* Mo (Im-3m), free-standing 0.73 nm thick (111) film, 8 atomic layers, with 5.8 F atoms/nm² adsorbed in an ordered layer on the top face: r2SCAN meta-GGA relaxed interlayer spacing d_1,2 (layers numbered from the top) 0.737 Å, relaxed interlayer spacing d_2,3 (layers numbered from the top) 0.907 Å, relaxed interlayer spacing d_3,4 (layers numbered from the top) 0.856 Å
* RuAl (Pm$\bar{3}$m, No. 221), unsupported 1.05-nm-thick nanosheet with (110) faces, made, 5 monolayers: r2SCAN meta-GGA (remark: magnetic here, unlike the bulk, perhaps spuriously) relaxed interlayer spacing d_1,2 (layers numbered from the top) 2.093 Å, relaxed interlayer spacing d_2,3 (layers numbered from the top) 2.099 Å, relaxed interlayer spacing d_3,4 (layers numbered from the top) 2.099 Å
* IrSi (Pnma), free-standing 0.83 nm thick (100) film, 9 atomic layers, both faces Si-terminated and cut 1.00 Å above the next Ir layer: r2SCAN meta-GGA relaxed interlayer spacing d_1,2 (layers numbered from the top) 0.848 Å, relaxed interlayer spacing d_2,3 (layers numbered from the top) 0.975 Å, relaxed interlayer spacing d_3,4 (layers numbered from the top) 0.774 Å
* Cu (Fm-3m), free-standing 1.07 nm thick (100) film, 6 atomic layers, with 7.8 H atoms/nm² adsorbed in an ordered layer on the top face: r2SCAN meta-GGA relaxed interlayer spacing d_1,2 (layers numbered from the top) 1.813 Å, relaxed interlayer spacing d_2,3 (layers numbered from the top) 1.789 Å, relaxed interlayer spacing d_3,4 (layers numbered from the top) 1.794 Å
* ZrN (Fm$\bar{3}$m, No. 225), unsupported 1.15-nm-thick nanosheet with (100) faces, made, 5 monolayers: r2SCAN meta-GGA relaxed interlayer spacing d_1,2 (layers numbered from the top) 2.269 Å, relaxed interlayer spacing d_2,3 (layers numbered from the top) 2.292 Å, relaxed interlayer spacing d_3,4 (layers numbered from the top) 2.292 Å
* Al (Fm-3m), free-standing 2.96 nm thick (110) film, 21 atomic layers: r2SCAN meta-GGA relaxed interlayer spacing d_1,2 (layers numbered from the top) 1.310 Å, relaxed interlayer spacing d_2,3 (layers numbered from the top) 1.458 Å, relaxed interlayer spacing d_3,4 (layers numbered from the top) 1.381 Å
* MoP (P$\bar{6}$m2, No. 187), unsupported 1.75-nm-thick nanosheet with (0001) faces, made, ordered array of 5.5 hydrogen adatoms per nm² on the upper face of 11 atomic layers ending in molybdenum on both sides: r2SCAN meta-GGA relaxed interlayer spacing d_1,2 (layers numbered from the top) 1.460 Å, relaxed interlayer spacing d_2,3 (layers numbered from the top) 1.642 Å, relaxed interlayer spacing d_3,4 (layers numbered from the top) 1.591 Å
* Al$_{3}$Sc (Pm$\bar{3}$m, No. 221), unsupported 1.18-nm-thick nanosheet with (111) faces, made, 5 atomic layers thick, top surface covered by an ordered hydrogen overlayer at 3.5 atoms nm⁻²: r2SCAN meta-GGA relaxed interlayer spacing d_1,2 (layers numbered from the top) 2.404 Å, relaxed interlayer spacing d_2,3 (layers numbered from the top) 2.386 Å, relaxed interlayer spacing d_3,4 (layers numbered from the top) 2.380 Å
* RhAl (Pm$\bar{3}$m, No. 221), unsupported 2.95-nm-thick nanosheet with (110) faces, made, 14 monolayers: r2SCAN meta-GGA relaxed interlayer spacing d_1,2 (layers numbered from the top) 2.109 Å, relaxed interlayer spacing d_2,3 (layers numbered from the top) 2.100 Å, relaxed interlayer spacing d_3,4 (layers numbered from the top) 2.104 Å
* CuAl$_{2}$ (I4/mcm, No. 140), unsupported 3.11-nm-thick nanosheet with (110) faces, made, atomic layers: 29, termination: Al on both faces, as-cut spacing to next Al layer: 1.35 Å: r2SCAN meta-GGA relaxed interlayer spacing d_1,2 (layers numbered from the top) 1.244 Å, relaxed interlayer spacing d_2,3 (layers numbered from the top) 0.898 Å, relaxed interlayer spacing d_3,4 (layers numbered from the top) 0.704 Å
* NbP (I4$_{1}$md, No. 109), unsupported 0.5-nm-thick nanosheet with (100) faces, made, 3 monolayers: r2SCAN meta-GGA (remark: magnetic here, unlike the bulk, perhaps spuriously) relaxed interlayer spacing d_1,2 (layers numbered from the top) 1.610 Å, relaxed interlayer spacing d_2,3 (layers numbered from the top) 1.610 Å
* MoSi$_{2}$ (I4/mmm, No. 139), unsupported 0.68-nm-thick nanosheet with (110) faces, made, 3 monolayers: r2SCAN meta-GGA relaxed interlayer spacing d_1,2 (layers numbered from the top) 2.223 Å, relaxed interlayer spacing d_2,3 (layers numbered from the top) 2.223 Å
* Ir (Fm$\bar{3}$m, No. 225), unsupported 1.73-nm-thick nanosheet with (100) faces, made, 9 monolayers: r2SCAN meta-GGA relaxed interlayer spacing d_1,2 (layers numbered from the top) 1.819 Å, relaxed interlayer spacing d_2,3 (layers numbered from the top) 1.944 Å, relaxed interlayer spacing d_3,4 (layers numbered from the top) 1.935 Å
* RuSi (Pm$\bar{3}$m, No. 221), unsupported 1.77-nm-thick nanosheet with (111) faces, made, 21-layer slab, Si-terminated on both sides: r2SCAN meta-GGA relaxed interlayer spacing d_1,2 (layers numbered from the top) 0.833 Å, relaxed interlayer spacing d_2,3 (layers numbered from the top) 0.545 Å, relaxed interlayer spacing d_3,4 (layers numbered from the top) 1.109 Å
* NiSi2 (Fm-3m), free-standing 0.62 nm thick (111) film, 6 atomic layers, both faces Si-terminated and cut 0.78 Å above the next Ni layer, with 8 N atoms/nm² adsorbed in an ordered layer on the top face: r2SCAN meta-GGA (remark: the adsorbed layer is unstable against desorbing as molecules) relaxed interlayer spacing d_1,2 (layers numbered from the top) 1.100 Å, relaxed interlayer spacing d_2,3 (layers numbered from the top) 0.810 Å, relaxed interlayer spacing d_3,4 (layers numbered from the top) 1.504 Å
* Pd$_{2}$Si (P$\bar{6}$2m, No. 189), unsupported 0.65-nm-thick nanosheet with (11$\bar{2}$0) faces, made, asymmetric slab of 10 atomic layers, Pd-terminated top surface cut 0.44 Å above the next Pd plane: r2SCAN meta-GGA relaxed interlayer spacing d_1,2 (layers numbered from the top) 0.659 Å, relaxed interlayer spacing d_2,3 (layers numbered from the top) 0.365 Å, relaxed interlayer spacing d_3,4 (layers numbered from the top) 0.543 Å
* NiAl (Pm$\bar{3}$m, No. 221), unsupported 0.74-nm-thick nanosheet with (111) faces, made, ordered array of 7.1 hydrogen adatoms per nm² on the upper face of 9 atomic layers ending in aluminum on both sides: r2SCAN meta-GGA relaxed interlayer spacing d_1,2 (layers numbered from the top) 0.617 Å, relaxed interlayer spacing d_2,3 (layers numbered from the top) 0.942 Å, relaxed interlayer spacing d_3,4 (layers numbered from the top) 0.821 Å
* WSi$_{2}$ (I4/mmm, No. 139), unsupported 0.68-nm-thick nanosheet with (110) faces, made, 3 atomic layers thick, top surface covered by an ordered oxygen overlayer at 5.6 atoms nm⁻²: r2SCAN meta-GGA relaxed interlayer spacing d_1,2 (layers numbered from the top) 2.274 Å, relaxed interlayer spacing d_2,3 (layers numbered from the top) 2.264 Å
* CoSi$_{2}$ (Fm$\bar{3}$m, No. 225), unsupported 0.71-nm-thick nanosheet with (100) faces, made, ordered array of 7.1 chlorine adatoms per nm² on the upper face of 5 atomic layers ending in silicon on both sides: r2SCAN meta-GGA relaxed interlayer spacing d_1,2 (layers numbered from the top) 1.267 Å, relaxed interlayer spacing d_2,3 (layers numbered from the top) 1.359 Å, relaxed interlayer spacing d_3,4 (layers numbered from the top) 1.317 Å
* Al3Ti (I4/mmm), free-standing 0.44 nm thick (101) film, D022 structure, 5 atomic layers, both faces Al-terminated and cut 0.87 Å above the next Al layer: r2SCAN meta-GGA (remark: magnetic here, unlike the bulk, perhaps spuriously) relaxed interlayer spacing d_1,2 (layers numbered from the top) 0.652 Å, relaxed interlayer spacing d_2,3 (layers numbered from the top) 0.948 Å, relaxed interlayer spacing d_3,4 (layers numbered from the top) 0.948 Å
* CoSi (P2$_{1}$3, No. 198), unsupported 1.75-nm-thick nanosheet with (100) faces, made, 32 atomic planes, top and bottom Co/Si-terminated and truncated 0.87 Å above the next Co/Si plane: r2SCAN meta-GGA (remark: magnetic here, unlike the bulk, perhaps spuriously) relaxed interlayer distance between layers 1 and 2 from the top (negative because their order is reversed) -0.023 Å, relaxed interlayer spacing d_2,3 (layers numbered from the top) 0.608 Å, relaxed interlayer spacing d_3,4 (layers numbered from the top) 0.267 Å
* Ag (Fm$\bar{3}$m, No. 225), unsupported 0.41-nm-thick nanosheet with (100) faces, made, 2 monolayers: r2SCAN meta-GGA relaxed interlayer spacing d_1,2 (layers numbered from the top) 1.982 Å
* TiN (Fm-3m), free-standing 1.06 nm thick (100) film, 5 atomic layers: r2SCAN meta-GGA relaxed interlayer spacing d_1,2 (layers numbered from the top) 2.091 Å, relaxed interlayer spacing d_2,3 (layers numbered from the top) 2.122 Å, relaxed interlayer spacing d_3,4 (layers numbered from the top) 2.122 Å
* TaAs (I41md), free-standing 0.69 nm thick (100) film, 4 atomic layers: r2SCAN meta-GGA relaxed interlayer spacing d_1,2 (layers numbered from the top) 1.645 Å, relaxed interlayer spacing d_2,3 (layers numbered from the top) 1.827 Å, relaxed interlayer spacing d_3,4 (layers numbered from the top) 1.645 Å
* NbAs (I4$_{1}$md, No. 109), unsupported 1.13-nm-thick nanosheet with (112) faces, made, 10-atomic-layer slab, asymmetrically terminated, topmost layer Nb: r2SCAN meta-GGA (remark: magnetic here, unlike the bulk, perhaps spuriously) relaxed interlayer distance between layers 1 and 2 from the top (negative because their order is reversed) -0.073 Å, relaxed interlayer spacing d_2,3 (layers numbered from the top) 2.056 Å, relaxed interlayer spacing d_3,4 (layers numbered from the top) 0.501 Å
* NiSi (Pnma, No. 62), unsupported 0.67-nm-thick nanosheet with (010) faces, made, 4 monolayers: r2SCAN meta-GGA relaxed interlayer spacing d_1,2 (layers numbered from the top) 1.564 Å, relaxed interlayer spacing d_2,3 (layers numbered from the top) 1.677 Å, relaxed interlayer spacing d_3,4 (layers numbered from the top) 1.564 Å
* TaN (P$\bar{6}$m2, No. 187), unsupported 1.17-nm-thick nanosheet with (11$\bar{2}$0) faces, made, 8 monolayers: r2SCAN meta-GGA (remark: magnetic here, unlike the bulk, perhaps spuriously) relaxed interlayer spacing d_1,2 (layers numbered from the top) 1.339 Å, relaxed interlayer spacing d_2,3 (layers numbered from the top) 1.495 Å, relaxed interlayer spacing d_3,4 (layers numbered from the top) 1.466 Å
* Ni$_{2}$Si (Pnma, No. 62), unsupported 0.35-nm-thick nanosheet with (001) faces, made, 6 atomic planes, both surfaces ending in Ni 0.64 Å above the adjacent Si plane as cut: r2SCAN meta-GGA relaxed interlayer spacing d_1,2 (layers numbered from the top) 0.328 Å, relaxed interlayer spacing d_2,3 (layers numbered from the top) 0.651 Å, relaxed interlayer spacing d_3,4 (layers numbered from the top) 0.503 Å
* Co (Fm$\bar{3}$m, No. 225), unsupported 1.2-nm-thick nanosheet with (111) faces, made, 6 monolayers: GGA-PBEsol relaxed interlayer spacing d_1,2 (layers numbered from the top) 1.935 Å, relaxed interlayer spacing d_2,3 (layers numbered from the top) 2.044 Å, relaxed interlayer spacing d_3,4 (layers numbered from the top) 1.973 Å
* IrAl (Pm$\bar{3}$m, No. 221), unsupported 0.64-nm-thick nanosheet with (110) faces, made, 3 atomic layers thick, top surface covered by an ordered chlorine overlayer at 7.9 atoms nm⁻²: r2SCAN meta-GGA relaxed interlayer spacing d_1,2 (layers numbered from the top) 2.131 Å, relaxed interlayer spacing d_2,3 (layers numbered from the top) 2.103 Å
* Mo$_{3}$Si (Pm$\bar{3}$n, No. 223), unsupported 0.43-nm-thick nanosheet with (110) faces, made, 5-layer slab, Si-terminated on both sides: r2SCAN meta-GGA relaxed interlayer spacing d_1,2 (layers numbered from the top) 0.507 Å, relaxed interlayer spacing d_2,3 (layers numbered from the top) 0.955 Å, relaxed interlayer spacing d_3,4 (layers numbered from the top) 0.955 Å
* Rh (Fm$\bar{3}$m, No. 225), unsupported 0.38-nm-thick nanosheet with (100) faces, made, 2 monolayers: r2SCAN meta-GGA (remark: magnetic here, unlike the bulk, perhaps spuriously) relaxed interlayer spacing d_1,2 (layers numbered from the top) 1.758 Å